compound  space group  case  functional  remark  mean electron mass [electron masses]
NaLaHf2O6  #123  -  DFT (PBEsol)  doubtful  0.50
MgBr2  -  two-dimensional (2D) nanosheet  DFT (r2SCAN)  -  0.40
InGaO3  #161  +2% isotropic strain within the (10-10) plane  DFT (r2SCAN)  -  0.20
sulvanite-type Cu3TaS4  -  -  DFT (PBE)  -  1.28
Mg3Zn2O5  #166  P = 2 GPa  DFT (LDA)  -  0.32
YBi2O4Cl  #123  under uniaxial strain of +1.5% in the [001] direction  DFT (PBEsol)  -  0.24
Li2PbSb2O7  #139  -  DFT (r2SCAN)  -  0.43
GaSc2Al3N6  #38  -  DFT (r2SCAN)  -  0.44
MgH2O2  -  two-dimensional (2D) nanosheet  PBEsol+D3(BJ)  -  0.62
GaAlAsSb  #156  +1% isotropic strain within the (0001) plane  DFT (LDA)  doubtful: the gap is so narrow that the bands may be inverted  0.14
Li3NbS4  P-43m  +0.75% biaxial strain in the (001) plane  optB88-vdW  doubtful  1.90
Li2SnWO6  #83  P = 10 GPa  LAK  doubtful  1.62
K2Li2GeSe4  Fddd  -  DFT (PBE)  -  0.25
Cs2Se  #194  P = 0.5 GPa  rVV10  -  0.27
Hf2ZrS3Se3  #156  -1.5% isotropic strain within the (0001) plane  r²SCAN+D3(BJ)  doubtful: the gap is so narrow that the bands may be inverted  0.43
InGaAl5As7  Cm  -2% uniaxial strain along [010]  DFT (PBE)  -  0.08
In3P2As  #119  +1.6% isotropic strain within the (100) plane  DFT (r2SCAN)  -  0.04
Sr3BAsO3  #194  -  DFT (PBE)  -  0.26
Ba2PbTi3O9  P4/mmm  -  DFT (PBEsol)  -  0.61
GaB3N2P2  #187  -  r²SCAN+rVV10  -  0.34
InGaAl2O6  #8  +3% isotropic strain within the (010) plane  DFT (PBEsol)  -  0.28
Si2P2O  #36  +2% biaxial strain parallel to (001), zero out-of-plane strain  DFT (PBE)  -  0.49
As  -  two-dimensional (2D) nanosheet, uniaxially strained in-plane by +3%, normal to a shortest lattice vector, remaining dimensions unchanged  DFT (LDA)  -  0.05
GeScSbTe4  -  two-dimensional (2D) nanosheet  DFT (PBEsol)  -  0.44
Mo2S3Te  P3m1  -1.5% biaxial strain in the (0001) plane  vdW-DF2  -  0.69
Rb3TaSe4  #121  -  DFT (PBE)  -  0.99
o-SiP2  #55  -  r²SCAN+D3(BJ)  -  0.32
Sc2InAlO6  #146  -2% isotropic strain within the (0001) plane  DFT (PBEsol)  -  0.54
InAl5Sb6  P31m  +1.2% biaxial strain in the (10-10) plane  GLLB-SC  doubtful  0.31
YScIn2N4  #166  -  DFT (LDA)  doubtful  0.58
Pb2ZnSeTe2  P3m1  -  DFT (PBE)  -  0.19
vacancy-ordered double perovskite Cs2SnI6  -  under uniaxial strain of -1.5% in the [111] direction  DFT (PBE)  doubtful: the gap is so narrow that the bands may be inverted  0.25